First-principles data

## rhombohedral Se1 Te2 Y2 (#166)
HSE results
calculated Eg: 1.21 eV

## orthorhombic B3 Os1 Ru2 Zr3 (0 1 3) surface (#38)
r²SCAN results
surface energy per unit area: 2.97 J/m²